Calculated properties

* bilayer of H-MoSeTe (Se-Mo-Te from the bottom) with its upper layer shifted 5/12 of the cell's long diagonal from AbA AbA stacking, sites lettered from the bottom, anions in capitals, AbA BcB is at 1/3: r2SCAN+rVV10 (remark: not checked against measurements) E − E(AbA BcB) 10.89 meV per unit cell, spacing of the atomic planes bounding the van der Waals gap 3.450 Å, ΔV (top vacuum − bottom vacuum) 1396.2 mV
* the reaction SiH4* → SiH3* + H* on Si-terminated IrSi(011) (axes b < a < c) precovered with 4.4 PF3 per nm², 1.57 nm² cell: optB88-vdW//rev-vdW-DF2 (remark: the same calculation in rev-vdW-DF2 missed its lab check on clean surfaces' barriers; an adsorbed state may be short-lived; the saddle is mainly another motion than the bond's breaking) reverse reaction barrier with respect to separately adsorbed products 0.58 eV
* Ag-doped polar orthorhombic HfO₂ (Pca2₁) with Ag on 6.25% of cation sites and charge-compensating vacancies on 4.69% of O sites, zero stress, one Hf₃₀Ag₂O₆₁ special quasirandom structure (SQS): LDA (remark: not checked against measurements) mean high-frequency relative permittivity 5.18
* Pt(CH₃)₂(CO)₂(ads) on Pt(111): optB88-vdW//rev-vdW-DF2 (remark: the same calculation in rev-vdW-DF2 missed its lab check) binding energy to the surface (negative if bound) -2.74 eV, energy of formation from Pt(s), CH₄(g), H₂O(g) and H₂(g) 3.33 eV
* zinc-blende ZnSe, C dopant on a Se site (C_Se), net charge -2 per defect, number density 1 x 10^20/cm^3, scattering by free charge carriers excluded: PBEsol (partly with r2SCAN force constants) + T-matrix and Boltzmann transport (remark: the same calculation in r2SCAN missed its lab check on dopants that give free carriers; the defect's scattering is probably a little low) phonon thermal conductivity kph at 300 K for a Casimir length of 20 nm 3.14 W/m-K, phonon thermal conductivity kph at 300 K for a Casimir length of 100 nm 6.03 W/m-K, phonon thermal conductivity kph at 300 K for a Casimir length of 1000 nm 10.7 W/m-K
* amorphous Co20Si80, melt-quenched, begun with parallel moments, atoms at rest: PBEsol + Kubo-Greenwood (remark: this method missed its lab check on glasses; such Si-rich glasses come out far too low; not fully relaxed; a learned potential made the glass) spin-up residual resistivity, up being parallel to the initial moments 390 micro-ohm cm, residual resistivity of the spin channel antiparallel to the starting moments 390 micro-ohm cm
* gaseous Cr(CO)4(PMe3)⁺, quartet, cation of: tetracarbonyl(trimethylphosphine)chromium: ωB97X-D3(BJ) (remark: a ground state's spin is unsure) zero-point energy 4.012 eV
* monoclinic ZrO2 [P21/c], Cl on O's site next to Mg on Zr's site, in its lowest form at each charge: HSE06 (remark: the supercell may bias an open shell's anisotropy; unreliable, as a carrier is only weakly bound; it may have changed its form; not checked against measurements) (-1/-2) charge transition level above the VBM at -2% biaxial strain in the (001) plane 5.423 eV
* Hf(cyclo[CCHCHCHCH])(NH)Cl adsorbed on Hf/N-terminated HfN(100): rev-vdW-DF2 shortest Hf-N distance (adsorbate Hf, surface N) 2.17 Å, shortest bond from adsorbate Hf to surface Hf 3.06 Å, shortest C-Hf distance (adsorbate C, surface Hf) 2.32 Å, shortest Cl-Hf distance (adsorbate Cl, surface Hf) 2.67 Å, shortest N-Hf distance (adsorbate N, surface Hf) 2.11 Å, d_max(Hf-C) within the adsorbate 2.56 Å
* amorphous In-Ga-Zn oxide (In:Ga:Zn = 4:2:3), O atom (neighbours Ga at 2.04 Å (which has 5 O), Zn at 2.06 Å (4 O), In at 2.11 Å (4 O), In at 2.26 Å (6 O); 2.77 Å from the defect) at an O vacancy (charge +2; the missing O was bonded to 1 In, 1 Ga and 1 Zn; nearest metals In at 2.3 Å, Zn at 2.7 Å, Zn at 2.7 Å, Ga at 3.2 Å and Ga at 3.4 Å): r2SCAN ΔSCF (remark: not checked against measurements; a learned potential made the glass; includes a lasting rearrangement of the glass; without the cell's charged background, about 0.2 eV higher per unit of positive charge) O 1s core-level binding energy shift relative to the O average in the defect-free film 0.14 eV
* β-Si₃N₄, Hf-Ge pair (Hf_Si–Ge_Si), charge -1, spin 1/2, about C1 symmetry, nucleus: Ge with 4 N at 1.79 to 1.83 Å, part of the defect, 3.33 Å from the atom with the most spin: r2SCAN on HSE06 geometries (remark: this charge is never the stable one) germanium-73 quadrupole coupling constant (QCC) 20.0 MHz, spin density integrated over the atom's Voronoi cell 0.002 electrons
* wurtzite-type ZnO containing Ge at 2.08% of cation sites and charge-balancing cation vacancies at 2.08% of cation sites, zero stress, one Zn₄₆GeO₄₈ special quasirandom structure (SQS): PBEsol (remark: the same calculation in r2SCAN+rVV10 missed its lab check) ε∞ perpendicular to c 5.21, extraordinary component of the high-frequency dielectric tensor, E ∥ c 5.30
* a-TeO₂, reaction Te-O + H2O → Te-OH + H-O of one molecule with one Te-O bond, reaction product at one 2.13 Å bond chosen for a low-energy saddle point, where the attacked Te had 4 O neighbours and the leaving O had 2 Te, its other bond lying at 112° to this one: r2SCAN+rVV10 (remark: a learned potential made the glass) partial charge of the attacked tellurium from Bader analysis 2.39 e, Bader effective charge of the departing O atom -1.21 e, AIM charge on the oxygen atom from the reactant molecule -1.20 e, AIM charge on the hydrogen atom being transferred 0.64 e
* a-GeSe, reaction Ge-Se + H2O → Ge-OH + H-Se of one molecule with one Ge-Se bond, arithmetic mean across 2 typical bonds: rev-vdW-DF2 on r2SCAN+rVV10 geometries (remark: the same calculation in r2SCAN+rVV10 missed its lab check on reaction energies; a learned potential made the glass; many such bonds gave no path) E(product) − E(empty glass) − E(free molecule) 0.92 eV
* bare Ir(111), band of the C-C stretch of CH bonded to two C and Ru (the higher in wavenumber of 2 such; 2 modes per cell) at the reacting site after the step RuCp2 → Ru(C5H5)* + C5H5*, 1.0 nm² cell: PBEsol (remark: such values missed their lab check in r2SCAN+rVV10; the product may have lower forms) harmonic vibrational frequency (intensity-weighted average) 1355 cm⁻¹
* alpha-quartz GeO₂ [No. 152], vacancy-P pair (V_O–P_Ge), charge -1, C1 symmetry, local vibrational mode: the highest of 7, mainly a stretch of O-P: r2SCAN modal KE fraction (O neighbour, 1.48 Å from defect P) 0.56, KE(defect P)/KE(mode) 0.41, inclination to the c axis of the motion of the phosphorus atom in the defect 80 deg
* a single Sn adatom on monolayer 1T-HfS2: r2SCAN+rVV10 (remark: may depend on the cell and k-mesh) dTS(ad–S), shortest, lowest-barrier hop 2.58 Å, transition-state height above the clean surface's topmost atom, for the lowest-barrier hop 1.76 Å, Bader charge at the transition state of the lowest-barrier hop 0.97 e, magnitude of the adatom's Hirshfeld magnetic moment (spin only) at the easiest hop's transition state 0.33 μB
* hexagonal La₂O₃, C dopant on a La site (C_La), total magnetic moment 1 μB for q = -2 and 2 μB for q = -3, metastable configuration at q = -3: r2SCAN + one-dimensional multiphonon theory with HSE06 coupling (remark: it has rearranged away from the named sites; one charge is never the lowest (negative U); the same atoms are lower as another defect; from an extrapolated curve; such values missed their lab check badly, and real capture can be far faster) σn(T = 300 K) for direct multiphonon capture of an electron at a defect of charge -2 1.5e-19 cm²
* free-standing (101) slab of tetragonal (P42/nmc) Hf₀.₅Zr₀.₅O₂ with 6 cation layers, indexed with a 3.6 × 3.6 × 5.2 Å unit cell, Hf and Zr alternating plane by plane, unpassivated faces, 2 Lu at Hf sites plus 1 vacant O site per 45 Å² cell, dopants in the next-to-outermost cation layer: LDA on r2SCAN+rVV10 geometries (remark: not checked against measurements) lutetium dissolution energy (bixbyite Lu₂O₃ in, monoclinic HfO₂ out) -0.599 eV per Lu, E_vac offset change vs. undoped film (dopant-side face − far face) -0.95 eV
* Ba(C₂H₄NO₂)(H₂O)₈⁺ (aq), capped square antiprismatic, singlet, ligand bound by 1 carboxyl O; ligand, in any protonation state: glycinate: ωB97M-V/SMD//B3LYP-D4 with 12 explicit outer waters sum of IAO charges on the outer-shell water molecules 0.18 e
* the reaction MoF5* + SiH3* → MoF4* + SiH3F* on Si-terminated Mo5Si3(110): RPBE//rev-vdW-DF2 (remark: this method puts whole depositions too far uphill) surface reaction energy ΔE, each adsorbate in its own cell -0.22 eV
* germanium vacancy near the interface of SiO₂ with the (001) surface of relaxed Si₀.₂₅Ge₀.₇₅, 4.7 Å into Si₀.₂₅Ge₀.₇₅ from interface no. 2, site having 3 Ge and 1 Si atoms as bonding partners: TASK (remark: one site in one model; includes a wider rearrangement of the stack; not converged with the cell's size; a broken-symmetry spin state; the same calculation in HSE06 missed its lab check) -1/-2 CTL relative to the Si₀.₂₅Ge₀.₇₅ VBM 0.58 eV
* Al3Hf [I4/mmm], interstitial N next to a vacancy of Al, vacancy on the 4d Al site, in a hole beside the vacant site, D022 structure: RPBE + defect scattering theory (remark: not checked against measurements) orientationally averaged specific residual resistivity (dilute limit) 26.0 μΩ cm per at.%
* monoclinic HfO₂, Sn-Al pair (Sn_Hf–Al_Hf), lowest-energy configuration for each charge state: r2SCAN (remark: not checked against measurements) (-1/-3) level relative to the valence band maximum 3.76 eV, pressure coefficient of the (-1/-3) transition level relative to the valence band maximum 51 meV/GPa, pressure dependence of the (-1/-3) level depth below EC, d(EC − ET)/dP -46 meV/GPa